Simulation summary

SiO$_2$(101) (α-cristobalite, 4.9 single silanols/nm²), band of the rock of CH3 bonded to C (the highest in wavenumber of 3 such; one mode per cell) at the reacting site after the step O-SiMe3* + AlMe2(OiPr) → O-AlMe(OiPr)* + SiMe4 (earlier: SiMe3(NMe2) binds at O-H and loses NMe2 as HNMe2), cell area 1.6 nm²
functional: rev-vdW-DF2
remark: such values missed their lab check in r2SCAN+rVV10; the product may have lower forms
harmonic normal-mode frequency: 1160 cm⁻¹